Calculated properties

C2H4AgN5O5 (space group Cc); r2SCAN+rVV10; minimum nitrogen–hydrogen bond distance d_min 1.02 angstrom; minimum carbon–oxygen bond distance d_min 1.22 angstrom; minimum oxygen–nitrogen bond distance d_min 1.24 angstrom; minimum carbon–nitrogen bond distance d_min 1.37 angstrom; minimum silver–nitrogen bond distance d_min 2.31 angstrom
Sr2Ir3InGa4 (space group P-4m2); r2SCAN meta-GGA; minimum iridium–gallium bond distance d_min 2.52 angstrom; minimum indium–gallium bond distance d_min 2.67 angstrom; minimum strontium–gallium bond distance d_min 3.27 angstrom
FeC3O3Se (space group P-1, #2); r2SCAN+rVV10; minimum carbon–oxygen bond distance d_min 1.14 angstrom; minimum iron–carbon bond distance d_min 1.75 angstrom; Se–Se nearest-neighbor distance 2.30 angstrom
Rb2BeSnTe4 (space group Fddd); r2SCAN+rVV10; minimum beryllium–tellurium bond distance d_min 2.55 angstrom; minimum tin–tellurium bond distance d_min 2.72 angstrom; minimum rubidium–tellurium bond distance d_min 3.86 angstrom
V-Au compound V5Au (space group Cmmm, #65); r2SCAN meta-GGA; V–V nearest-neighbor distance 2.47 angstrom; minimum vanadium–gold bond distance d_min 2.68 angstrom
yttrium iridium silicide (YIrSi2) (space group Immm, #71); r2SCAN meta-GGA; Si–Si nearest-neighbor distance 2.37 angstrom; minimum iridium–silicon bond distance d_min 2.38 angstrom; minimum yttrium–silicon bond distance d_min 2.88 angstrom; minimum yttrium–iridium bond distance d_min 3.10 angstrom
strontium silver thorium bromide (SrAg2ThBr8) (space group P-1, #2); r2SCAN+rVV10; minimum silver–bromine bond distance d_min 2.59 angstrom; minimum thorium–bromine bond distance d_min 2.82 angstrom; minimum strontium–bromine bond distance d_min 2.99 angstrom
cesium strontium manganese bromide (CsSrMn2Br8) (space group P-3, #147); r2SCAN+U+rVV10; minimum manganese–bromine bond distance d_min 2.44 angstrom; minimum strontium–bromine bond distance d_min 3.02 angstrom; minimum cesium–bromine bond distance d_min 3.96 angstrom
cesium lithium zinc fluoride (Cs2Li2ZnF6) (space group R-3m, #166); r2SCAN meta-GGA; minimum lithium–fluorine bond distance d_min 1.78 angstrom; minimum zinc–fluorine bond distance d_min 2.06 angstrom; minimum cesium–fluorine bond distance d_min 3.07 angstrom
yttrium indium oxide (Y3InO) (space group I4/mmm, #139); r2SCAN meta-GGA; minimum yttrium–oxygen bond distance d_min 2.22 angstrom; Y–Y nearest-neighbor distance 3.26 angstrom; minimum yttrium–indium bond distance d_min 3.27 angstrom
TlPmGeS4 (space group P21/m); r2SCAN+rVV10; minimum germanium–sulfur bond distance d_min 2.18 angstrom; minimum promethium–sulfur bond distance d_min 2.85 angstrom; minimum thallium–sulfur bond distance d_min 3.15 angstrom
Gd-Zn-Tl compound GdZnTl (space group P63/mmc, #194); r2SCAN meta-GGA; minimum zinc–thallium bond distance d_min 2.72 angstrom; minimum gadolinium–zinc bond distance d_min 3.27 angstrom
silver ruthenium oxide (AgRuO3) (space group R-3, #148); r2SCAN meta-GGA; minimum ruthenium–oxygen bond distance d_min 1.94 angstrom; minimum silver–oxygen bond distance d_min 2.30 angstrom
Na2Rb2SiO4 (space group Pbca, #61); r2SCAN meta-GGA; minimum silicon–oxygen bond distance d_min 1.65 angstrom; minimum sodium–oxygen bond distance d_min 2.30 angstrom; minimum rubidium–oxygen bond distance d_min 2.76 angstrom
Hf-Zn-Ga compound Hf6Zn5Ga (space group Immm, #71); r2SCAN meta-GGA; minimum hafnium–zinc bond distance d_min 2.81 angstrom; minimum hafnium–gallium bond distance d_min 2.85 angstrom
strontium copper scandium telluride (SrCuScTe3) (space group Cmcm, #63); r2SCAN+rVV10; minimum copper–tellurium bond distance d_min 2.60 angstrom; minimum scandium–tellurium bond distance d_min 2.94 angstrom; minimum strontium–tellurium bond distance d_min 3.33 angstrom